First-principles data

formula; space group; system; functional; result
AgSrO2; No. 123; -; r2SCAN+rVV10, for the best-conducting or the mean polarisation; "interband onset energy (interband ε₂ = 1, best-conducting or average polarisation) 2.21 eV; energy of the lowest-lying plasmon mode for the most conducting or the mean polarization 2.33 eV"
ZrI2Cl; No. 63; -; r2SCAN+rVV10, for the best-conducting or the mean polarisation; "interband onset energy (interband ε₂ = 1, best-conducting or average polarisation) 0.32 eV; energy of the lowest-lying plasmon mode for the most conducting or the mean polarization 1.77 eV"
CsCuI4; No. 8; -; r2SCAN+rVV10, for the best-conducting or the mean polarisation; "interband onset energy (interband ε₂ = 1, best-conducting or average polarisation) 0.85 eV; energy of the lowest-lying plasmon mode for the most conducting or the mean polarization 3.71 eV"
Cs2SbBr6; No. 225; -; r2SCAN+rVV10, for the best-conducting or the mean polarisation; "interband onset energy (interband ε₂ = 1, best-conducting or average polarisation) 1.95 eV; energy of the lowest-lying plasmon mode for the most conducting or the mean polarization 0.69 eV"
CaGaSi; No. 187; -; r2SCAN, for the best-conducting or the mean polarisation; "interband onset energy (interband ε₂ = 1, best-conducting or average polarisation) 0.83 eV; energy of the lowest-lying plasmon mode for the most conducting or the mean polarization 13.70 eV"
K2Ag2BH4; No. 160; -; r2SCAN+rVV10, for the best-conducting or the mean polarisation; "interband onset energy (interband ε₂ = 1, best-conducting or average polarisation) 1.31 eV; energy of the lowest-lying plasmon mode for the most conducting or the mean polarization 1.17 eV"
BaZnAsP; P4/nmm; -; r2SCAN+rVV10, for the best-conducting or the mean polarisation; "interband onset energy (interband ε₂ = 1, best-conducting or average polarisation) 0.40 eV; energy of the lowest-lying plasmon mode for the most conducting or the mean polarization 12.59 eV"
Y3H4Cl2; No. 164; -; r2SCAN+rVV10, for the best-conducting or the mean polarisation; "interband onset energy (interband ε₂ = 1, best-conducting or average polarisation) 0.69 eV; energy of the lowest-lying plasmon mode for the most conducting or the mean polarization 12.67 eV"
Li2Sb; No. 59; wavelength: 555, thickness: 10; PBEsol, for the best-conducting or the mean polarisation; interband onset energy (interband ε₂ = 1, best-conducting or average polarisation) 0.78 eV
KSrBi2O6; No. 121; -; r2SCAN, for the best-conducting or the mean polarisation; "interband onset energy (interband ε₂ = 1, best-conducting or average polarisation) 1.98 eV; energy of the lowest-lying plasmon mode for the most conducting or the mean polarization 1.60 eV"
KBi; No. 74; -; r2SCAN, for the best-conducting or the mean polarisation; interband onset energy (interband ε₂ = 1, best-conducting or average polarisation) 0.35 eV
NaCaCu2O4; No. 38; -; r2SCAN+rVV10, for the best-conducting or the mean polarisation; "interband onset energy (interband ε₂ = 1, best-conducting or average polarisation) 0.31 eV; energy of the lowest-lying plasmon mode for the most conducting or the mean polarization 2.11 eV"
CaCuSb; No. 194; -; r2SCAN+rVV10, for the best-conducting or the mean polarisation; interband onset energy (interband ε₂ = 1, best-conducting or average polarisation) 1.42 eV
NaCa3F6; R-3m; -; r2SCAN, for the best-conducting or the mean polarisation; "interband onset energy (interband ε₂ = 1, best-conducting or average polarisation) 10.08 eV; energy of the lowest-lying plasmon mode for the most conducting or the mean polarization 1.86 eV"
Sc2PCl2; R-3m; -; r2SCAN+rVV10, for the best-conducting or the mean polarisation; "interband onset energy (interband ε₂ = 1, best-conducting or average polarisation) 1.68 eV; energy of the lowest-lying plasmon mode for the most conducting or the mean polarization 1.52 eV"
BaNiP; No. 187; -; r2SCAN, for the best-conducting or the mean polarisation; "interband onset energy (interband ε₂ = 1, best-conducting or average polarisation) 0.45 eV; energy of the lowest-lying plasmon mode for the most conducting or the mean polarization 11.52 eV"